Simulation summary

At the ωB97X-D3(BJ) level, gaseous TaClBr (name: bromochlorotantalum) (remark: a ground state's spin is unsure) shows an ω_harm (mode 1 of 4, numbered by increasing wavenumber) of 20 1/cm, an ω_harm (mode 2 of 4, numbered by increasing wavenumber) of 21 1/cm, an ω_harm (mode 3 of 4, numbered by increasing wavenumber) of 264 1/cm and an ω_harm (mode 4 of 4, numbered by increasing wavenumber) of 392 1/cm.